DFT results

Compound, System, Functional, Remark, ΔE_B(Hf 4f7/2) relative to the substrate line [eV], "Hf 4f7/2 CLS in the initial-state approximation, relative to the substrate peak [eV]", Core-hole screening contribution to the Hf 4f7/2 BE shift relative to the substrate signal [eV]
amorphous HfO2 with 6.7 OH per nm², "surface Hf atom (bonded to 6 O, and to I of the adsorbate; 3.1 Å below the adsorbate-free surface's top heavy atom) beside intact adsorbed HfI4, coverage 0.84 per nm²", r2SCAN ΔSCF on r2SCAN+rVV10 geometries, "its lab check passed, but had no case like this; one small patch, and a learned potential made the glass; less sure for a transition metal in a compound", 0.40, 0.45, -0.05